Calculated properties

formula  symmetry  theory  remark  energy of mixing from Cd5HgS6 and Zn5HgS6 in the Pm structure [meV/atom]
monoclinic Zn3Cd2HgS6  Pm  WC  doubtful: it includes the strain energy of another functional's geometry  6.619